Formula, Space group, System, Functional, Work function [eV]
HfTaNb(11-20) surface, P3m1, 9.4 Å film, r²SCAN, 4.59